According to r²SCAN+rVV10, a-Hf0.53Zr0.47O2 (remark: a learned potential made the glass) has a mean Born charge (Hf) of 5.02 e, a mean Born charge (O) of -2.54 e and a mean Born charge (Zr) of 5.17 e.
At the r²SCAN+rVV10 level, a-Si0.87Mg0.13O0.88N0.66 (remark: a learned potential made the glass) shows a mean Born charge (Mg) of 2.07 e, a mean Born charge (N) of -2.17 e, a mean Born charge (O) of -1.85 e and a mean Born charge (Si) of 3.21 e.
At the r²SCAN+rVV10 level, a-Te45Ge30Sb13As12 (remark: a learned potential made the glass) shows a mean Born charge (As) of -0.49 e, a mean Born charge (Ge) of 1.76 e, a mean Born charge (Sb) of 2.61 e and a mean Born charge (Te) of -1.89 e.
According to r²SCAN+rVV10, amorphous Si57Sr24Al19 oxide (remark: a learned potential made the glass) has a mean Born charge (Al) of 2.64 e, a mean Born charge (O) of -1.71 e, a mean Born charge (Si) of 3.09 e and a mean Born charge (Sr) of 2.42 e.
According to r²SCAN+rVV10, a-In2O3-WO3-Al2O3-SiO2 (26.4 mol% WO3, 18.6 mol% SiO2 and 11.6 mol% Al2O3, balance In2O3) (remark: a learned potential made the glass) has a mean Born charge (Al) of 2.89 e, a mean Born charge (In) of 3.34 e, a mean Born charge (O) of -1.97 e, a mean Born charge (Si) of 3.33 e and a mean Born charge (W) of 5.03 e.
According to r²SCAN+rVV10, amorphous Zn51Ge30W19 oxide (remark: a learned potential made the glass) has a mean Born charge (Ge) of 3.46 e, a mean Born charge (O) of -1.87 e, a mean Born charge (W) of 4.97 e and a mean Born charge (Zn) of 2.31 e.
At the r²SCAN+rVV10 level, a-Si0.87Zr0.13O0.67N0.89 (remark: a learned potential made the glass) shows a mean Born charge (N) of -2.40 e, a mean Born charge (O) of -2.04 e, a mean Born charge (Si) of 3.32 e and a mean Born charge (Zr) of 4.48 e.
At the r²SCAN+rVV10 level, a-Se37S29Ge18In16 (remark: a learned potential made the glass) shows a mean Born charge (Ge) of 2.60 e, a mean Born charge (In) of 2.96 e, a mean Born charge (S) of -1.73 e and a mean Born charge (Se) of -1.25 e.
According to r²SCAN+rVV10, amorphous Al41La30Y21Hf8 oxide (remark: a learned potential made the glass) has a mean Born charge (Al) of 2.70 e, a mean Born charge (Hf) of 4.57 e, a mean Born charge (La) of 4.02 e, a mean Born charge (O) of -2.25 e and a mean Born charge (Y) of 3.68 e.
According to r²SCAN+rVV10, a-SnO2-ZnO-ZrO2 (30 mol% ZnO and 23 mol% ZrO2, balance SnO2) (remark: a learned potential made the glass) has a mean Born charge (O) of -2.21 e, a mean Born charge (Sn) of 4.12 e, a mean Born charge (Zn) of 2.26 e and a mean Born charge (Zr) of 5.00 e.
At the r²SCAN+rVV10 level, a-Te0.3333O0.6667 (remark: a learned potential made the glass) shows a mean Born charge (O) of -2.26 e and a mean Born charge (Te) of 4.52 e.
According to r²SCAN+rVV10, a-Al0.42Si0.36Hf0.22O1.28N0.34 (remark: a learned potential made the glass) has a mean Born charge (Al) of 2.84 e, a mean Born charge (Hf) of 4.43 e, a mean Born charge (N) of -2.37 e, a mean Born charge (O) of -1.99 e and a mean Born charge (Si) of 3.30 e.